Computed values

With r2SCAN+rVV10, we obtain for the reaction SiMe2(nOct)(NMe2) → SiMe2(nOct)* + NMe2* (SiMe2(nOct)(NMe2) = (dimethylamino)dimethyl(octyl)silane) on pristine (100) surface of TiN (1.78 nm² of surface per supercell) (remark: this method missed its lab check on barriers; crowded by its periodic images) a transition-state energy relative to the adsorbed state of 1.54 eV. Calculations on the reaction N-H* + RuCp2 → N-Ru(C5H5)* + CpH (RuCp2 = bis(cyclopentadienyl)ruthenium) on (101) surface of α-cristobalite SiO2 at a coverage of 4.9 NH2 nm⁻² (1.63 nm² of surface per supercell) with HSE06-D3(BJ)//r2SCAN+rVV10 (remark: r2SCAN+rVV10 missed its lab check on barriers; a higher saddle may lie on the way; the slab has a lower form; the surface is metastable, as it has a lower form) yield a transition-state energy relative to the adsorbed state of 2.72 eV and an ETS relative to the separated reactants of 1.87 eV.